DFT results

Pd2Ni (I4/mmm, No. 139), (100) surface, film thickness 4.1 Å | MEAM (force field) | surface energy 1.7 J/m²
NbPdGa (I4mm, No. 107), (110) surface, film thickness 12.3 Å | optB86b-vdW (remark: doubtful: it includes the strain energy of another functional's geometry) | surface energy 2.0 J/m²
Mg6SSe5 (C2/m, No. 12), (010) surface, film thickness 11.5 Å | SCAN (remark: doubtful: it includes the strain energy of another functional's geometry) | surface energy 0.8 J/m²
Ag6Al (C2/m, No. 12), (001) surface, film thickness 18.8 Å | LDA (VWN) (remark: doubtful: it includes the strain energy of another functional's geometry) | surface energy 1.3 J/m²
ErPdGa (Pnma, No. 62), (001) surface, film thickness 3.8 Å | PBEsol | surface energy 1.2 J/m²
Ca4N2BrI (R-3m), (11-20) surface, 3.7 Å film | r2SCAN+rVV10+SOC (remark: doubtful: it includes the strain energy of another functional's geometry) | surface energy 0.6 J/m²
Mg3N2 (R-3c, No. 167), (11-20) surface, film thickness 8.1 Å | sX-LDA (remark: doubtful: it includes the strain energy of another functional's geometry) | surface energy 1.8 J/m²
La4HfAs5 (I4, No. 79), (100) surface, film thickness 9.4 Å | HSE06 (remark: doubtful: it includes the strain energy of another functional's geometry) | surface energy 0.9 J/m²